Formula  Space group  System  Method  Remark  E_vac − E_F [eV]
(100) Y3GeC surface  Cmcm  3.7 Å film  DFT (r2SCAN)  doubtful: the cells may differ in a second way, such as a distortion that only some of them made, so their differences needn't come from the stated change  2.66
ZrPdIn2  -  thin film exposing the (001) face, about 10 Å thick (on the ordered crystal's own axes), with Tl for the outermost In  MVS  -  4.06
(100) ZrTiAg surface  I4mm  9.3 Å film  DFT (r2SCAN)  -  3.40
(100) YHfSb surface  P4/nmm  8.5 Å film  DFT (r2SCAN)  -  3.70
(100) ordered Zr0.25Ti0.75N surface  I4/mmm  4.3 Å film  DFT-PBEsol  -  2.52
Zr8NO2  -  thin film exposing the (10-10) face, about 12 Å thick (on the ordered crystal's own axes)  DFT (r2SCAN)  -  3.09
(100) PuPd2Si2 surface  I4/mmm  8.1 Å film  TASK  not the ground state  3.66
AuAg4In  -  thin film exposing the (100) face, about 13 Å thick (on the ordered crystal's own axes), with Pd for the outermost Ag  hybrid DFT (HSE06)  -  4.65
Y4ScSb5  -  thin film exposing the (100) face, about 14 Å thick ({310} on the underlying cubic axes), with Lu for the outermost Y  N12  -  3.91
Hf2RuAu6  C2/m  (001) surface, 12.4 Å film  r²SCAN+SOC  -  4.65
(110) nickel monoboride surface  I4_1/amd  4.1 Å film  DFT (LDA)  -  5.54
(0001) MgCoO3 surface  R-3  4.5 Å film  DFT-PBEsol  -  3.58
(11-20) AgInSn surface  R3m  6.7 Å film  HSE12s  doubtful  4.09
RuCuZn2  -  (110) film, about 8 Å thick, with Ag for the outermost Cu  AM05  -  4.41
(11-20) Au3Zn surface  P-6m2  4.4 Å film  HSEsol  doubtful  4.81
(10-10) Sc3FeGa3Sn2 surface  P-62m  18.0 Å film  BEEF-vdW  -  3.93
(11-20) TiTa2WN4 surface  P3m1  4.3 Å film  hybrid DFT (HSE06)  -  4.12
(110) half-Heusler MnRhSb surface  -  10.6 Å film  WC  -  4.44
(110) CrFe2Al surface  P4/mmm  5.9 Å film  DFT-PBEsol  doubtful  4.93
(11-20) BaRh2In surface  R-3m  6.9 Å film  r²SCAN+SOC  -  3.34
(0001) IrAl3 surface  P6_3/mmc  7.7 Å film  DFT-PBEsol  -  3.63
Mg8Ag6Sn  -  (10-11) film, about 13 Å thick (on the ordered crystal's own axes), with Pd for the outermost Ag  DFT (r2SCAN)  -  3.94
PdZrAs2  P4/nmm  (100) surface, 5.8 Å film  DFT (r2SCAN)  -  4.53
ordered GaTe0.5S0.5  -  Ge-on-Ga substitution (Ge_Ga) (next to 1 Ga, 1 S and 2 Te) in a sheet, 1 in 16  hybrid DFT (HSE06)  doubtful  3.77
(10-10) Zr2Co3Al surface  P6_3/mmc  8.7 Å film  HSE03  -  3.74
(100) Ti6CN3 surface  P2_1/m  8.0 Å film  r²SCAN+rVV10  -  3.37
(001) Sc5TiIn6 surface  Immm  13.3 Å film  vdW-DF  -  3.40
Y5InTe4  -  thin film exposing the (001) face, about 9 Å thick (on the ordered crystal's own axes), with Al for the outermost In  DFT (r2SCAN)  -  3.11
TiNb3CN3  R3m  (11-20) surface, 6.2 Å film  DFT-PBEsol  -  3.66
(11-20) Ta4AuC2As surface  P-6m2  6.5 Å film  hybrid DFT (HSE06)  -  4.00
CaNiAl  -  thin film exposing the (010) face, about 8 Å thick (on the ordered crystal's own axes)  DFT (r2SCAN)  -  3.00
(100) VW2GeSi5 surface  Fmm2  6.8 Å film  HISS  doubtful  4.13